At the r2SCAN level, BiZnF<sub>6</sub> (P-31c) shows an avg. Bader vol. (Bi) of 14.8 Å3, an avg. Bader vol. (Zn) of 8.3 Å3 and an avg. Bader vol. (F) of 15.3 Å3.